Computed values

We ran SevenNet-0 (machine-learned potential) on ScIn3O6 [R3] and found that its arithmetic mean of the Voigt and Reuss shear moduli is 56.48 GPa, its E_Hill is 151.2 GPa, its C11 is 253.8 GPa, its C12 is 139.5 GPa, its C13 is 109.6 GPa and its C33 is 197.0 GPa.
When rhombohedral CuSiAsTe [R3m, no. 160] is calculated with SevenNet-0 (machine-learned potential), the arithmetic mean of the Voigt and Reuss shear moduli is 9.59 GPa, the E_Hill is 27.25 GPa, the C11 is 63.40 GPa, the C12 is 47.09 GPa, the C13 is 51.60 GPa and the C33 is 102.2 GPa.